- Cr2N in Pbcn: r2SCAN meta-GGA calculated density 6.26 g cm⁻³, energy relative to competing phases 127 meV atom⁻¹, E_coh 4.37 eV/atom, density of states at the Fermi energy 0.15 per eV per atom [expt.: Cr2N (hexagonal, P-31m): density 6.51 g/cm³ (theoretical density), cohesive energy 4.78 eV per atom (atomization enthalpy at 298 K, thermochemical cycle)]